{"compound": "Ni₅Al", "space_group": "#65", "system": "Cu incorporated on the Ni sublattice (CuNi) (site 2 of 3), sublattice concentration 1/30", "method": "PBEsol", "density of electronic states g(E) within roughly 0.4 eV on either side of the Fermi level [states/eV per atom]": 1.210, "spin polarisation near the Fermi level [%]": -21.34, "total spin magnetic moment of the cell [Bohr magnetons]": 6.08, "maximum site-projected spin moment [Bohr magnetons]": 0.262}
{"compound": "Cd₂Zn₂Se₃Te", "space_group": "#6", "method": "PET-OMat-S+D3(BJ) (machine-learned potential)", "formation energy from the elements [eV/atom]": -0.53}